Computed values

HSE06 gives a C-for-O substitution complexed with a Zr-for-Hf substitution in hafnium(IV) oxide in Pca2_1, #29 (charge -1, spin 1/2, on the O site with 4 Hf at a mean 2.18 Å, about C1 symmetry, nucleus: Zr with 6 O at 2.05 to 2.29 Å and 1 C at 2.19 Å, part of the defect, 2.19 Å from the atom with the most spin) (remark: this charge is never the stable one; the electron may be partly the host's own) a Nf↑ − Nf↓ in the atom's PAW sphere of 0.001 electrons.
HSE06 gives a F-for-O substitution complexed with a Sr-for-Hf substitution in ordered Hf0.5Zr0.5O2 in Pc, #7 (polar orthorhombic phase, Hf and Zr in alternate (001) planes, charge 0, spin 1/2, on the O site with 2 Hf and 1 Zr at a mean 2.11 Å, about C1 symmetry, nucleus: Sr with 1 F at 2.25 Å and 7 O at 2.31 to 3.13 Å, part of the defect, 4.67 Å from the atom with the most spin) (remark: this charge is never the stable one; the defect's images may have set the spin's place) a Nf↑ − Nf↓ in the atom's PAW sphere of 0.001 electrons.